Computed values

We ran r2SCAN+rVV10 and r2SCAN on Ga2Te2Se [Cc] and found that its mean longitudinal polar phonon is 21 meV.
We ran r²SCAN on delafossite AgInO2 [R-3m] and found that its mean linear thermal expansion (200 K) is 4.9 ppm/K, its mean linear thermal expansion (300 K) is 6.3 ppm/K, its mean linear thermal expansion (400 K) is 7.0 ppm/K, its mean linear thermal expansion (500 K) is 7.4 ppm/K, its mean linear thermal expansion (700 K) is 7.8 ppm/K and its mean linear thermal expansion (1000 K) is 8.0 ppm/K.
We ran r²SCAN on Ba2Sr2Y2Cu6O13 [Fmm2] (at 300 K) and found that its median speed (heat carriers along the best direction) is 2.0 km/s and its median lifetime (heat carriers along the best direction) is 2.2 ps.
When potassium chromium oxide (K3CrO4) [Fmm2] is calculated with r2SCAN+U and HSE06, the elastic constant (C44) is 12.8 GPa, the elastic constant (C55) is 14.2 GPa and the elastic constant (C66) is 33.5 GPa.
When CaZn2(OH)6·2H2O [P2_1/c] is calculated with r²SCAN, the electronic permittivity is 2.54, the ionic permittivity is 3.39, the refractive index is 1.59, the birefringence is 0.028, the reflectance below the gap is 0.052 and the electronic polarisability is 15.6 Å³ per formula unit.
When ordered In0.125Ga0.875N [Cm] is calculated with r²SCAN, the band edge's slope at 300 K (conduction edge at a fixed lattice) is -0.13 meV/K, the band edge's zero point shift (conduction edge at a fixed lattice) is -74 meV and the band edge's shift at 300 K (conduction edge at a fixed lattice) is -96 meV.
We ran r²SCAN on Ca2Cu2Ga intermetallic [Immm] and found that its plasma energy is 4.5 eV, its root mean square Fermi speed is 0.62 ×10⁶ m/s, its states of both spins at Fermi level is 0.40 per eV per atom, its electron phonon coupling lambda is 0.32, its transport electron phonon coupling is 0.33 and its phonon energy below which half of the transport coupling lies is 13 meV.
When Cu2CdSiTe2S2 [Fmm2] is calculated with r²SCAN, the largest shear thickness coupling k2 is 1.2 %, the largest clamped film e31f is 0.26 C/m² and the largest harvesting figure is 0.66 GPa.
When silver niobium sulfide (Ag3NbS4) [P-43m] is calculated with HSE06, the electronic permittivity is 4.51, the refractive index is 2.12, the birefringence is 0.000, the reflectance below the gap is 0.129 and the electronic polarisability is 27.6 Å³ per formula unit.
When BaLaCuTeS2 [Cmcm] is calculated with HSE06, the electronic permittivity is 5.70, the refractive index is 2.39, the birefringence is 0.221, the reflectance below the gap is 0.168 and the electronic polarisability is 25.6 Å³ per formula unit.
We ran r²SCAN on Cu3TeS3F [R3m] (remark: signs depend on the cell's orientation) and found that its ions' part of the Pockels coefficient (r22) is -0.57 pm/V, its ions' part of the Pockels coefficient (r33) is 1.25 pm/V, its ions' part of the Pockels coefficient (r13) is 0.51 pm/V and its ions' part of the Pockels coefficient (r51) is -1.77 pm/V.
We ran r2SCAN+SOC on n-type conduction in rubidium lithium molybdenum oxide (RbLiMoO4) [Cc] (remark: The electrons are so heavy that they may hop rather than move in bands, which the calculation assumes) and found that its Seebeck coefficient at 300 K (doping 1e+18 per cm³) is -768 μV/K, its Seebeck coefficient at 300 K (doping 1e+19 per cm³) is -569 μV/K, its Seebeck coefficient at 300 K (doping 1e+20 per cm³) is -371 μV/K and its Seebeck coefficient at 300 K (doping 1e+21 per cm³) is -170 μV/K.